Computed values

c-HfO2 (111) slab in vacuum (Fm-3m, 5 cation layers), surface loading of 1 HF for every 44 Å² of each face | r²SCAN+rVV10 (remark: not checked against measurements; the film left that phase as it relaxed, and what it became depends on the search) | mean metal–ligand bond length of surface OH species attached to 2 metal centres 2.23 Å | mean net Bader charge of OH bridging 2 cations at the surface -0.70 e